formula & case & method & remark & result \\
\hline
low-density amorphous structure of InGaZnO₄ at 5.53 grams per cubic centimetre & Ga atom (neighbours O at 1.80, 1.80, 1.88 and 1.91 Å; nearest metal Zn at 2.97 Å; 2.62 Å from the defect) at an O vacancy (charge +2; the missing O was bonded to 2 In and 1 Ga; nearest metals In at 2.1 Å, In at 2.5 Å, Ga at 2.6 Å, Ga at 3.2 Å and Zn at 3.6 Å) & r2SCAN & such values missed their lab check; a learned potential made the glass; includes a lasting rearrangement of the glass & quadrupole interaction constant C_Q of the ⁷¹Ga nucleus -27.8 MHz; electric field gradient asymmetry parameter 0.76 \\
α-cristobalite SiO₂(101) with 4.9 single Si-OH groups per nm² & etch step (*NH)(*O)2SiF + HF(g) + H2O(g) → (*O)2SiF2···*NH2 + H2O(g) (HF adding across the Si-N back bond, with H2O as the proton's relay; NH in place of one of the site's O neighbours), cell area 1.63 nm² & rev-vdW-DF2//r2SCAN+rVV10 & r2SCAN+rVV10 missed its lab check on barriers & Ea from the adsorbed state 0.91 eV; relative energy of the transition state, with the separated reactants as zero -0.24 eV; reverse activation energy from the adsorbed products 0.64 eV \\